At the dielectric-dependent PBE0 level, an amorphous Ti0.8Ga0.2O1.9 gate dielectric on gallium nitride (remark: a learned potential made the glass) shows a calculated E_g (insulator) of 4.834 eV. According to dielectric-dependent PBE0, an amorphous Zr0.6Al0.4O1.8 gate dielectric on germanium (remark: a learned potential made the glass; this method failed its lab check) has a calculated E_g (insulator) of 6.079 eV. At the dielectric-dependent PBE0 level, an amorphous Ga0.7Al0.3O1.5 gate dielectric on 4H-SiC (remark: a learned potential made the glass) shows a calculated E_g (insulator) of 5.378 eV. According to dielectric-dependent PBE0, amorphous La0.6Al0.4O1.09N0.27 on GaN (remark: a learned potential made the glass) has a calculated E_g (insulator) of 4.430 eV. According to dielectric-dependent PBE0, amorphous Ga0.5Si0.5O1.5N0.17 on GaN (remark: a learned potential made the glass) has a calculated E_g (insulator) of 6.357 eV. At the dielectric-dependent PBE0 level, an amorphous Si0.9Al0.1O1.42N0.35 gate dielectric on 4H-SiC (remark: a learned potential made the glass) shows a calculated E_g (insulator) of 7.209 eV. At the dielectric-dependent PBE0 level, an amorphous SnxHf1−xO2 (x = 0.6) gate dielectric on silicon (remark: a learned potential made the glass; this method failed its lab check) shows a calculated E_g (insulator) of 4.153 eV. According to dielectric-dependent PBE0, an amorphous Nb0.8Ti0.2O2.4 gate dielectric on 4H-SiC (remark: a learned potential made the glass) has a calculated E_g (insulator) of 5.294 eV. According to dielectric-dependent PBE0, an amorphous Hf0.7Al0.3O1.35N0.34 gate dielectric on indium phosphide (remark: a learned potential made the glass; this method failed its lab check) has a calculated E_g (insulator) of 4.899 eV. At the dielectric-dependent PBE0 level, an amorphous Ho0.7Si0.3O1.41N0.16 gate dielectric on germanium (remark: a learned potential made the glass; this method failed its lab check; 4f levels left out) shows a calculated E_g (insulator) of 5.591 eV. At the dielectric-dependent PBE0 level, an amorphous Zr0.9Mg0.1O1.9 gate dielectric on gallium nitride (remark: a learned potential made the glass) shows a calculated E_g (insulator) of 5.521 eV. According to dielectric-dependent PBE0, an amorphous Al0.5Mg0.5O1.07N0.12 gate dielectric on 4H-SiC (remark: a learned potential made the glass) has a calculated E_g (insulator) of 5.487 eV. According to dielectric-dependent PBE0, an amorphous SixZr1−xO2 (x = 0.6) gate dielectric on gallium arsenide (remark: a learned potential made the glass; this method failed its lab check) has a calculated E_g (insulator) of 7.751 eV. At the dielectric-dependent PBE0 level, an amorphous Ti0.5Zr0.5O1.45N0.36 gate dielectric on gallium nitride (remark: a learned potential made the glass) shows a calculated E_g (insulator) of 3.816 eV. According to dielectric-dependent PBE0, an amorphous Al0.9In0.1O1.29N0.14 gate dielectric on gallium nitride (remark: a learned potential made the glass) has a calculated E_g (insulator) of 5.554 eV. According to dielectric-dependent PBE0, amorphous Hf0.8Zr0.2O1.45N0.36 on Si (remark: a learned potential made the glass; this method failed its lab check) has a calculated E_g (insulator) of 4.635 eV. According to dielectric-dependent PBE0, an amorphous Hf0.9Sr0.1O1.63N0.18 gate dielectric on 4H-SiC (remark: a learned potential made the glass) has a calculated E_g (insulator) of 5.286 eV. At the dielectric-dependent PBE0 level, an amorphous Zr0.7Ta0.3O2.15 gate dielectric on 4H-SiC (remark: a learned potential made the glass) shows a calculated E_g (insulator) of 5.616 eV. At the dielectric-dependent PBE0 level, an amorphous Mg0.6Al0.4O0.73N0.31 gate dielectric on gallium nitride (remark: a learned potential made the glass) shows a calculated E_g (insulator) of 4.431 eV. According to dielectric-dependent PBE0, an amorphous Al2Mg2O5 gate dielectric on germanium (remark: a learned potential made the glass; this method failed its lab check) has a calculated E_g (insulator) of 6.592 eV. According to dielectric-dependent PBE0, an amorphous Ga0.6Sr0.4O1.3 gate dielectric on gallium nitride (remark: a learned potential made the glass) has a calculated E_g (insulator) of 5.011 eV. At the dielectric-dependent PBE0 level, an amorphous Zn0.9Hf0.1O0.67N0.29 gate dielectric on silicon (remark: a learned potential made the glass; this method failed its lab check) shows a calculated E_g (insulator) of 2.448 eV. At the dielectric-dependent PBE0 level, an amorphous Al0.9P0.1O1.6 gate dielectric on germanium (remark: a learned potential made the glass; this method failed its lab check) shows a calculated E_g (insulator) of 7.581 eV. According to dielectric-dependent PBE0, an amorphous titanium dioxide gate dielectric on gallium nitride (remark: a learned potential made the glass) has a calculated E_g (insulator) of 4.661 eV. At the dielectric-dependent PBE0 level, amorphous Ti0.8Al0.2O1.9 on InGaAs2 (remark: a learned potential made the glass; this method failed its lab check) shows a calculated E_g (insulator) of 4.719 eV. At the dielectric-dependent PBE0 level, an amorphous La0.7Ta0.3O1.54N0.17 gate dielectric on gallium nitride (remark: a learned potential made the glass) shows a calculated E_g (insulator) of 5.058 eV. According to dielectric-dependent PBE0, amorphous La0.6Tm0.4O1.5 on 4H-SiC (remark: a learned potential made the glass; 4f levels left out) has a calculated E_g (insulator) of 5.380 eV. At the dielectric-dependent PBE0 level, amorphous Tm0.6Ta0.4O1.9 on GaN (remark: a learned potential made the glass; 4f levels left out) shows a calculated E_g (insulator) of 5.860 eV. At the dielectric-dependent PBE0 level, an amorphous Y0.9La0.1O1.5 gate dielectric on gallium nitride (remark: a learned potential made the glass) shows a calculated E_g (insulator) of 5.563 eV. According to dielectric-dependent PBE0, amorphous Tm0.6Al0.4O0.91N0.39 on InGaAs2 (remark: a learned potential made the glass; this method failed its lab check; 4f levels left out) has a calculated E_g (insulator) of 4.179 eV. At the dielectric-dependent PBE0 level, an amorphous Zr0.6Ta0.4O2.2 gate dielectric on gallium phosphide (remark: a learned potential made the glass; this method failed its lab check) shows a calculated E_g (insulator) of 5.487 eV. At the dielectric-dependent PBE0 level, amorphous Sm0.7Mg0.3O1.35 on GaN (remark: a learned potential made the glass; 4f levels left out) shows a calculated E_g (insulator) of 5.322 eV.